| Formula | Symmetry | Method | Remark | Formation energy per atom [eV per atom] |
|---|---|---|---|---|
| PbRuSr$_2$O$_6$ | P4/mmm, #123 | MACE-MPA-0 (machine-learned potential) | - | -1.79 |
| AlCdCaSi$_2$ | P3m1, #156 | PW91 | doubtful: it includes the strain energy of another functional's geometry | -0.16 |